With DFT (LDA), we obtain for AsAuKNaO4 in I-4, no. 82 (remark: doubtful: the cell and its end members may not have kept one structure) an energy of mixing from KNa2AsO4 and KAu2AsO4 in the I-42m structure of 9.147 meV/atom.